Computed values

the decomposition of surface-bound CH2C(C)CC(CH)CH2 to surface-bound CH2C(C)CC(CH)CH and hydrogen adatom on Ru(10-15) was studied in rev-vdW-DF2 (remark: not checked against measurements), where its reaction energy with each species adsorbed separately equals 0.44 eV.
the reaction MoOF4* + Si* → MoOF3* + SiF* on the Mo(110) surface was studied in r²SCAN+rVV10//rev-vdW-DF2 (remark: this method puts whole depositions too far uphill), where its reaction energy with each species adsorbed separately equals -0.73 eV.